| crystal | space group | system | method | result | measured |
|---|---|---|---|---|---|
| Sc8ZrN6 | #148 | - | r²SCAN | λ⟨ω²⟩ (r2SCAN, with any SOC correction) 501 meV²; ω_log 38.5 meV | - |
| K2HgSnSe4 | #121 | - | r2SCAN's bands fitted to HSE06's (with spin-orbit coupling) | electronic band gap used (HSE06 hybrid functional, spin-orbit effects included) 2.30 eV | - |
| hcp cobalt(10-11) | #194 | - | r²SCAN | workfunction 4.76 eV | Co (hcp, P63/mmc): work function 5 eV |
| Sc3Se | #62 | - | r²SCAN | computed E_gap 0.00 eV | - |
| Ba3CaPd | #8 | - | LDA | crystallographic density D_x 4.69 g/cc; decomposition energy (negative if stable) 38 meV atom⁻¹; density of states at the Fermi level 0.83 per eV per atom | - |
| Co4Be3B | #123 | - | GGA-PBEsol | heat of formation -0.35 eV/atom | - |
| neodymium disilicate | #12 | - | r²SCAN | crystallographic density D_x 4.87 g/cc; decomposition energy (negative if stable) 46 meV atom⁻¹ | Nd2Si2O7 (type A (tetragonal), P41): density 5.44 g/cm³ (X-ray cell) |
| Ag3Te2S(100) | #63 | - | r2SCAN+rVV10 | γ_surf 0.34 J/m^2 | - |
| CdVO3Cl | Pnma | - | r2SCAN+rVV10 | mean atomic volume 16.1 Å³ per atom | - |
| Zr3O3N2(110) | #63 | - | r2SCAN+rVV10 | γ_surf 1.26 J/m^2 | - |
| GaSnSb | #107 | - | r2SCAN+rVV10 | mean atomic volume 24.8 Å³ per atom | - |
| Sr9Cu2Zn4O14 | #12 | - | r²SCAN | magnetization M 0.00 μ_B/atom | - |
| La3RhO6 | #148 | - | r²SCAN | maximum directional lattice thermal conductivity at 300 K from the Boltzmann transport equation with r2SCAN 6.18 W m⁻¹ K⁻¹ | - |
| stannous oxalate | #15 | - | r2SCAN+rVV10 | crystallographic density D_x 3.68 g/cc; decomposition energy (negative if stable) 170 meV atom⁻¹; atomization energy per atom 5.59 eV/atom | - |
| Sb4Se3S3 | #11 | - | DD-r2SCANH with spin-orbit coupling | minimum direct energy gap less the fundamental gap with the dielectric-dependent hybrid DD-r²SCANH 0.11 eV | - |
| PtSbS | #198 | compare: mixture | PBEsol against the same mixture relaxed again | energy above the competing phase assemblage at the GGA-PBEsol level -6 meV atom⁻¹ | - |